Calculated properties

formula  symmetry  system  theory  mean atomic volume [Å³ per atom]
C6Ta5Ti  P-3m1, no. 164  -  GGA-PBEsol  11
LaN3O6  R3m, no. 160  -1.2% isotropic strain within the (0001) plane  GGA-PBEsol  13